Simulation summary

formula  space group  case  method  volume [Å³/atom]
In3Se  I4/mmm  -  DFT-r2SCAN  27
Ni<sub>2</sub>AgCu<sub>3</sub>  P4/mmm  -  DFT-PBEsol  12
Al<sub>2</sub>Te<sub>3</sub> (aluminum telluride)  I4<sub>1</sub>md  +2.4% uniaxial deformation along [110]  SG4  34
Pt2Ni2AgRu3  P1  -  DFT-r2SCAN  14
BaLaZnNbO<sub>6</sub>  P1  -  MACE-MPA-0 (machine-learned potential)  14
KAlSe<sub>2</sub>  I-42d  at a pressure of 2 GPa  DFT-PBEsol  26
Ca<sub>2</sub>GeS<sub>3</sub>  C2/c  -  SevenNet-l3i5 (machine-learned potential)  23
VNbCN  C2/m  at a pressure of 12 GPa  DFT-PBEsol  9
Sc<sub>2</sub>TiZnN  P4/mmm  -  PET-OMat-S (machine-learned potential)  16
Mo<sub>2</sub>CrRuN<sub>4</sub>  P-3m1  -  TM  10
Sn7Se5Te2  R-3m  -  MACE-MPA-0 (machine-learned potential)  29
HfTi<sub>4</sub>C<sub>5</sub>  R-3m  -1.5% uniaxial deformation along [11-20]  DFT-r2SCAN  11
Ag<sub>2</sub>InGaGeO<sub>6</sub>  C2  -  MACE-MPA-0 (machine-learned potential)  14
YSb<sub>2</sub>O<sub>4</sub>Cl  P4/mmm  -  DFT-PBEsol  15
Ag3Te6BrCl2  P1  -  DFT-HSE06  30
MoH<sub>3</sub>F<sub>3</sub>  R3m  at a pressure of 4 GPa  r2SCAN+rVV10  8